DFT results

- Cr5N6Ta (P-6m2, no. 187), -1.5% isotropic strain within the (0001) plane: PBE strain along the (0001) plane normal 0.596 %
- B1 ClLi: PBE bulk modulus B_0 32 GPa; vs measured: bulk modulus 31.9 GPa (isothermal, static compression)